With PBEsol, we obtain for Hf3N6Sc2Y (010) (space group C2/m) (9.6 Å thin film) a DOS within ~0.2 eV of E_F of 0.473 states/eV per atom.
Calculations on a (001)-oriented surface of manganese diantimonide (MnSb2) (space group Pa-3) (12.9 Å thin film) with r2SCAN (remark: doubtful) yield an E_surf of 0.5 J m-2.
Calculations on the (100) surface of Mg2Y2Cu (space group Ibam) (9.5 Å film) with HSE06 yield a work function φ of 3.2 eV.
With r2SCAN+SOC, we obtain for CrFrSe2 (11-20) (space group R3m) (7.7 Å thin film) a highest spin moment of any atom of 3.353 μ_B and a maximum magnitude of the site-projected orbital moment of 0.011 μ_B.
With PBEsol+DMFT, we obtain for Al substituting for Ge (next to 4 Co, 1 Pd and 4 Pt) in PdPtCo2Ge2 (space group P4mm) (1 in 8) a largest local d moment surviving at long times in the paramagnet of 0.712 μ_B and an instantaneous d-shell moment (maximum over sites) of 1.518 μ_B.
Calculations on the (100) surface of LaRuFeP2 (space group I-4m2) (7.8 Å film) with HSE06 yield a work function φ of 4.2 eV.
Calculations on GdCu (space group Pm-3m) with r2SCAN yield a net magnetization of 3.7 Bohr magnetons per atom.
Calculations on FHZr2 (space group P-4m2) with r2SCAN yield an atomic volume of 15 Å³ per atom.
With WC, we obtain for Al4Ti (space group I4/m) (remark: doubtful: it includes the strain energy of another functional's geometry) an E_f of -0.2 eV per atom.
Calculations on Al4Fe15Ga (space group P4/mmm) with PBEsol yield a bulk elastic modulus of 181 GPa.
With r2SCAN, we obtain for Si-site Mo in tribarium silicate (Ba3SiO5) (space group I4/mcm) (substitution level 1/4) a net magnetic moment of the simulation cell (spin only) of 2 μ_B.
With r2SCAN+D3(BJ), we obtain for Ta substituting for Sn in 2H-SnS2 (space group P-3m1) (1 in 9) (remark: doubtful) a calculated largest E_g near the Fermi energy of 0.875 eV. When undoped SnS2 (hexagonal, P-3m1) is measured, the band gap is 2.3 eV.